We ran DFT-r2SCAN on PbGa2O5 [Cmcm] and found that its binding energy of a hydrogen-like donor is 7.9 meV, its orbital radius of a hydrogen-like donor is 42.0 Å and its static permittivity that screens a point charge is 23.0.
We ran r²SCAN+rVV10 on MgZn2Te3 [Cc] and found that its binding energy of a hydrogen-like donor is 24.6 meV, its orbital radius of a hydrogen-like donor is 31.7 Å and its static permittivity that screens a point charge is 9.2.
When defect chalcopyrite zinc aluminum telluride is calculated with r²SCAN+rVV10, the binding energy of a hydrogen-like donor is 56.3 meV, the orbital radius of a hydrogen-like donor is 13.2 Å and the static permittivity that screens a point charge is 9.7.
When stannite CuZn2InS4 [I-42m] is calculated with DFT-r2SCAN, the binding energy of a hydrogen-like donor is 26.1 meV, the orbital radius of a hydrogen-like donor is 28.8 Å and the static permittivity that screens a point charge is 9.6.